First-principles data

| compound | space group | system | functional | remark | result |
|---|---|---|---|---|---|
| VO₂ | - | (100) film, thickness of about 11 Å, with substitution of the outermost O by Se | DFT-PBEsol | - | work function 5.13 eV |
| SnSi₅ | P3m1, #156 | Co_Si (site 3 of 5), on 1 of 20 sublattice sites | DFT-PBE | doubtful | net spin moment of the cell 0.015 μB; largest spin moment on one atom 0.002 μB |
| BaNi2As2 | C2/m | (001) surface, 3.9 Å film | DFT-PBE | doubtful: it includes the strain energy of another functional's geometry | surface energy 0.60 J/m2 |
| AlCu | R-3m | (11-20) surface, 9.6 Å film | DFT-PBEsol | - | surface energy 1.31 J/m2 |